Simulation summary

1. strontium sulfate (space group P21/c, No. 14): r²SCAN electronic contribution to the dielectric constant 2.65
2. NaLiZnCl4 (space group Pc, No. 7): r²SCAN electronic contribution to the dielectric constant 2.44
3. LiScSe2 (space group P3m1, No. 156): r²SCAN electronic contribution to the dielectric constant 6.22
4. AgAlGeSe4 (space group I-4, No. 82): r²SCAN electronic contribution to the dielectric constant 6.45, lowest zone-center optical phonon frequency 46 cm^-1, max. Gamma-point phonon frequency (incl. LO/TO splitting) 371 cm^-1
5. NaLaTi2O6 (space group R32): r²SCAN electronic contribution to the dielectric constant 5.87, lowest optical phonon frequency -86 cm^-1, max. Gamma-point phonon frequency (incl. LO/TO splitting) 831 cm^-1
6. Pb2TeO5 (space group C2/c, No. 15): HSE06 electronic contribution to the dielectric constant 4.92, lowest zone-center optical phonon frequency 37 cm^-1, max. Gamma-point phonon frequency (incl. LO/TO splitting) 726 cm^-1
7. alumotantite (aluminium tantalate): r²SCAN electronic contribution to the dielectric constant 4.50, lowest zone-center optical phonon frequency 90 cm^-1, max. Gamma-point phonon frequency (incl. LO/TO splitting) 870 cm^-1
8. NaLiRa2F6 (space group P4/mmm): r²SCAN electronic contribution to the dielectric constant 2.48, lowest zone-center optical phonon frequency 48 cm^-1, max. Gamma-point phonon frequency (incl. LO/TO splitting) 550 cm^-1, mean infrared-active phonon frequency 101 cm^-1
9. CsTlWO4 (space group P-1, No. 2): r²SCAN electronic contribution to the dielectric constant 3.40, lowest zone-center optical phonon frequency 29 cm^-1, max. Gamma-point phonon frequency (incl. LO/TO splitting) 926 cm^-1
10. KNa2Ag2Cl5 (space group I4/mmm, No. 139): r²SCAN electronic contribution to the dielectric constant 3.14, lowest optical phonon frequency 26 cm^-1, max. Gamma-point phonon frequency (incl. LO/TO splitting) 269 cm^-1, Ag vibrational wavenumber (in phase with its own images) 53 cm^-1
11. K2Nb2Si3O12 (space group P213, No. 198): PBEsol electronic contribution to the dielectric constant 3.66, lowest zone-center optical phonon frequency 35 cm^-1, max. Gamma-point phonon frequency (incl. LO/TO splitting) 1105 cm^-1, width of the range with a negative dielectric constant within the 770–1250 cm⁻¹ window 191 cm^-1
12. NaTl2TaTe4 (space group I-42m): r²SCAN electronic contribution to the dielectric constant 8.75